B substituting for Si at the (111) twin boundary in MnP-type NiSi, one solute atom per 1.14 nm² / RPBE (remark: not checked against measurements) / segregation energy from a substitutional site in bulk NiSi (negative if bound) (most stable site): -0.50 eV